First-principles data

Task: estimate the r²SCAN result for monoclinic Cr₂K₄O₅ (C2/c).
Answer: magnetic moment 0.00 μB per atom

Q: What does MACE-MPA-0 (machine-learned potential) give for hexagonal Ge₃Ti₃V₂ (P6₃/mcm)?
A: The V/N is 15.2 Å³ per atom.

Q: What does LDA give for rhombohedral HfSSe (R3m) (+1% axial strain in the [11̄00] direction)?
A: The computed VBM–CBM gap is 0.19 eV.

Task: estimate the LAK result for rhombohedral C₂HfTi (R3̄m) (ε_biax = -1.5% in the (0001) plane).
Answer: DOS within ~0.2 eV of EF 0.116 states/eV per atom

Q: What does r²SCAN give for tetragonal tantalum pentoxide (I4/mmm)?
A: The structural energy difference relative to the Pmm2 form is 135.1 meV/atom.

Q: What does PBEsol give for elpasolite CLLC (Fm3̄m)?
A: The length of lattice vector a is 10.59 Å, the density ρ is 3.493 g/cc, the avg. NN distance rNN is 2.810 Å, the shortest La nearest-neighbour distance is 2.741 Å and the largest La–ligand distance in the first coordination shell is 2.741 Å.
Experimentally, it has a = 10.724 Å (elpasolite (cubic K2NaAlF6 type), powder X-ray diffraction). Experimentally, Cs2LiLaCl6 (elpasolite, Fm-3m) has a density of 3.3 g/cm³ (single crystal, Ce-doped).

Q: What does SevenNet-l3i5+D3(BJ) (machine-learned potential) give for orthorhombic GeO₈Si₂Sn (Cmm2) (-1% axial strain in the [100] direction)?
A: The V/N is 9.2 Å³ per atom.

Task: estimate the revPBE+D3(BJ) result for trigonal MgO₆Zn₅ (P3m1).
Answer: V/N 12.1 Å³ per atom